Computed values

r2SCAN predicts that a zirconium-on-protactinium substitution (Zr(Pa)) in PaO₂ (Fm-3m, cubic) (site fraction 1/8) has an energy of substitution of 1.04 eV.